formula & space group & system & theory & remark & result \\
\hline
Ti4AlN3 & P6_3/mmc, hexagonal & +2.4% [11-20] uniaxial strain, lateral dimensions fixed & PBE & - & strain-induced change in total energy 7.433 meV/atom; axial stress under uniaxial loading (tensile positive) 8.862 GPa \\
Fe2Pt3 & R-3m, rhombohedral & biaxial ε∥ = -1%, (0001) plane & EAM (force field) & - & strain-induced change in total energy 3.033 meV/atom; mean in-plane stress (negative in compression) -3.591 GPa \\
Gd2Mo2O7 & Fd-3m & -0.5% uniaxial strain along [001] & PET-OMat-S (machine-learned potential) & - & strain-induced change in total energy 0.184 meV/atom; axial stress under uniaxial loading (tensile positive) -0.979 GPa \\
Co2Cu & P-3m1 & +2% biaxial strain in the (0001) plane, other dimensions held & PBEsol & doubtful & strain-induced change in total energy 12.45 meV/atom \\